r2SCAN meta-GGA predicts that cubic cesium bismuth indium chloride CsBiInCl₆ (F4̄3m) has a magnetic moment per atom of 0.00 μB/atom.
r²SCAN+U predicts that monoclinic lanthanum copper oxide La₃CuO₆ (P2/m) has a magnetic moment per atom of 0.00 μB/atom.
r²SCAN+rVV10 gives orthorhombic Ru₃Ti₃AsP₂ (Pnma) a magnetic moment per atom of 0.00 μB/atom.
r2SCAN meta-GGA gives cubic intermetallic Ta₂MoFe (Fm3̄m) a magnetic moment per atom of 0.00 μB/atom.
r2SCAN meta-GGA predicts that BaPt2Au (R-3m) has a magnetic moment per atom of 0.00 μB/atom.
r2SCAN meta-GGA predicts that cubic thallium indium sulfide TlIn₂S₄ (Fd3̄m) has a magnetic moment per atom of 0.00 μB/atom.
r2SCAN meta-GGA predicts that Rb2WO3(TeO3) (P-43m) has a magnetic moment per atom of 0.00 μB/atom.
r2SCAN meta-GGA gives trigonal PbMg₂CaBa₂Sb₃ (P3̄m1) a magnetic moment per atom of 0.00 μB/atom.
r2SCAN meta-GGA gives orthorhombic titanium nitride Ti₄N₃ (Cmmm) a magnetic moment per atom of 0.00 μB/atom.
r2SCAN meta-GGA predicts that half-Heusler AuLiSb has a magnetic moment per atom of 0.00 μB/atom.
HSE06 hybrid DFT gives o-Zr₃N₄ a magnetic moment per atom of 0.00 μB/atom.
r2SCAN meta-GGA gives monoclinic Ca₂Sr₂BaGe₂N₆ (C2/m) a magnetic moment per atom of 0.00 μB/atom.